{"formula": "antipolar orthorhombic (Pbca) ZrO2 with La on 12.5% of the cation sites and compensating vacancies on 3.12% of the O sites, with the dopants filling adjacent cation planes in turn, normal to the polar phase's c axis", "case": "Zr28La4O62 supercell, zero stress", "xc": "HSE06 on r2SCAN+rVV10 geometries", "remark": "not checked against measurements; the antipolar phase is strongly distorted", "energy referenced to the monoclinic P2_1/c phase [meV per formula unit]": -12.8}
{"formula": "non-polar Pbcn phase of Hf0.5Zr0.5O2 with 37.5% of the cations replaced by Ti", "case": "fully relaxed, single Ti12Hf10Zr10O64 SQS", "xc": "HSE06 on r2SCAN+rVV10 geometries", "remark": "not checked against measurements", "energy referenced to the monoclinic P2_1/c phase [meV per formula unit]": -4.3}